First-principles data

* NdNiGe3 [Cmmm, No. 65]: r2SCAN d_NN(Ni–Ge) 2.34 Å, d_NN(Nd–Ge) 3.11 Å
* WSF4 [Pca21, No. 29]: r2SCAN+U+rVV10 d_NN(W–F) 1.84 Å, d_NN(W–S) 2.09 Å
* RbBiNiBr6 [P312, No. 149]: r2SCAN+U+rVV10 d_NN(Ni–Br) 2.58 Å, d_NN(Bi–Br) 2.86 Å, d_NN(Rb–Br) 3.36 Å
* ZrMn2Si2 [I4/mmm, No. 139]: r2SCAN closest Si–Si contact distance 2.33 Å, d_NN(Mn–Si) 2.36 Å, d_NN(Zr–Si) 2.88 Å
* Rb2K3PuO6 [C2/m, No. 12]: r2SCAN+U d_NN(Pu–O) 2.00 Å, d_NN(K–O) 2.65 Å, d_NN(Rb–O) 2.82 Å
* ScUSe4 [P2/m, No. 10]: r2SCAN+rVV10 d_NN(Sc–Se) 2.70 Å, d_NN(U–Se) 2.71 Å
* BaNi2Ge2 [I4/mmm, No. 139]: r2SCAN d_NN(Ni–Ge) 2.33 Å, d_NN(Ba–Ge) 3.50 Å
* ordered PuI0.5Br1.5 [C2/m, No. 12]: r2SCAN+rVV10 d_NN(Pu–Br) 2.94 Å, d_NN(Pu–I) 3.12 Å
* MgAuF5 [P-1, No. 2]: r2SCAN d_NN(Mg–F) 1.90 Å, d_NN(Au–F) 1.93 Å
* Y3PuS6 [P21/m]: r2SCAN d_NN(Y–S) 2.67 Å, d_NN(Pu–S) 2.87 Å
* Ca3Ga3Ge3O14 [P321, No. 150]: r2SCAN d_NN(Ge–O) 1.72 Å, d_NN(Ga–O) 1.83 Å, d_NN(Ca–O) 2.36 Å
* V4AlGeC2 [P-6m2, No. 187]: r2SCAN d_NN(V–C) 2.01 Å, d_NN(V–Ge) 2.60 Å, d_NN(V–Al) 2.73 Å
* LaNiPdSnAs [P4/nmm]: r2SCAN d_NN(Ni–As) 2.42 Å, d_NN(Ni–Sn) 2.59 Å, d_NN(Pd–Sn) 2.68 Å, d_NN(La–As) 3.19 Å
* Cu2InSeS2 [Cc, No. 9]: r2SCAN d_NN(Cu–S) 2.26 Å, d_NN(Cu–Se) 2.39 Å, d_NN(In–S) 2.48 Å
* CaPd2In2 [P21/m, No. 11]: r2SCAN d_NN(Pd–In) 2.62 Å, d_NN(Ca–Pd) 3.02 Å
* CuMgIn2Te4 [I-42m]: r2SCAN+rVV10 d_NN(Cu–Te) 2.59 Å, d_NN(Mg–Te) 2.81 Å, d_NN(In–Te) 2.88 Å
* Ba6PS4 [Cmcm, No. 63]: r2SCAN+rVV10 d_NN(Ba–S) 3.13 Å, d_NN(Ba–P) 3.26 Å
* Fe2Co3Pt2 [C2/m, No. 12]: r2SCAN d_NN(Fe–Co) 2.52 Å, closest Co–Co contact distance 2.53 Å, d_NN(Fe–Pt) 2.55 Å
* (NH4)2TiF6 [P-3m1, No. 164]: r2SCAN+rVV10 d_NN(N–H) 1.02 Å, d_NN(Ti–F) 1.88 Å
* LaCeH2Se2 [P-6m2, No. 187]: r2SCAN d_NN(Ce–H) 2.36 Å, d_NN(La–H) 2.36 Å, d_NN(Ce–Se) 3.09 Å
* Bi2NiHfO6 [P21/c, No. 14]: r2SCAN+U d_NN(Hf–O) 2.09 Å, d_NN(Ni–O) 2.10 Å, d_NN(Bi–O) 2.24 Å
* C13H16ClN5O3PtS [P-1, No. 2]: r2SCAN+rVV10 d_NN(Pt–N) 2.02 Å, d_NN(Pt–Cl) 2.31 Å
* TbErCu2O4 [P-3m1]: r2SCAN d_NN(Cu–O) 1.81 Å, d_NN(Er–O) 2.26 Å, d_NN(Tb–O) 2.29 Å
* C4H2O4Pb [P21/c, No. 14]: r2SCAN+rVV10 d_NN(H–C) 1.08 Å, d_NN(C–O) 1.26 Å, d_NN(Pb–O) 2.45 Å
* La3RhAg [Pnma, No. 62]: r2SCAN d_NN(La–Rh) 2.56 Å, d_NN(La–Ag) 3.27 Å
* Fe2RhPt [P4/mmm, No. 123]: r2SCAN d_NN(Fe–Pt) 2.63 Å, d_NN(Fe–Rh) 2.63 Å
* Sr10CuRu4O20 [I4/m, No. 87]: r2SCAN+U d_NN(Ru–O) 1.86 Å, d_NN(Cu–O) 2.02 Å, d_NN(Sr–O) 2.42 Å
* Sr3LaCu4O8 [Pmc21, No. 26]: r2SCAN d_NN(Cu–O) 1.78 Å, d_NN(La–O) 2.52 Å, d_NN(Sr–O) 2.57 Å
* C15H13ClO4 [P-1, No. 2]: r2SCAN+rVV10 d_NN(C–H) 1.08 Å, d_NN(C–O) 1.21 Å, closest C–C contact distance 1.38 Å, d_NN(C–Cl) 1.74 Å
* CaLa3Zn2 [Pmc21, No. 26]: r2SCAN d_NN(La–Zn) 3.05 Å, d_NN(Ca–Zn) 3.18 Å
* LaSnGe2 [P4/mmm, No. 123]: r2SCAN d_NN(La–Ge) 3.19 Å, d_NN(Sn–Ge) 3.19 Å
* NbNi2Te2Se [P21/m, No. 11]: r2SCAN+rVV10 d_NN(Ni–Se) 2.38 Å, d_NN(Ni–Te) 2.50 Å, d_NN(Ni–Nb) 2.60 Å